When an atomically thin sheet of BiSb3S6 is calculated with PBE, the hole mass (harmonic mean over directions) is 1.529 m_e.
When SrPbHf2O6 in P4_2/mcm, tetragonal is calculated with mBJ, the hole mass (harmonic mean over directions) is 0.700 m_e.
When ordered Zr0.5Ti0.5O2 in I4_1/amd, tetragonal (+0.5% biaxial strain in the (100) plane) is calculated with PBE, the hole mass (harmonic mean over directions) is 3.140 m_e, the energy relative to the unstrained cell is 0.571 meV/atom and the mean in-plane stress, positive in tension is 1.695 GPa.
We ran PBEsol+U on calcite-type aluminum orthoborate in R-3c, rhombohedral and found that its hole mass (harmonic mean over directions) is 1.264 m_e.
When chalcostibite copper antimony disulfide (+1.6% biaxial strain in the (001) plane, other dimensions held) is calculated with PBE, the hole mass (harmonic mean over directions) is 2.768 m_e, the energy relative to the unstrained cell is 3.418 meV/atom and the mean in-plane stress, positive in tension is 1.687 GPa.
We ran LDA on MgSnGe2O7 in C2, monoclinic (remark: doubtful) and found that its hole mass (harmonic mean over directions) is 3.100 m_e.
When SiO2 (silica) in Cc, monoclinic (-4.5% uniaxial strain along [100], other dimensions held) is calculated with PBEsol (remark: doubtful), the hole mass (harmonic mean over directions) is 2.323 m_e.
We ran LDA on cesium silver bismuth chloride double perovskite (-3.6% biaxial strain in the (111) plane, other dimensions held) and found that its hole mass (harmonic mean over directions) is 0.294 m_e, its energy relative to the unstrained cell is 21.38 meV/atom and its mean in-plane stress, positive in tension is -3.579 GPa.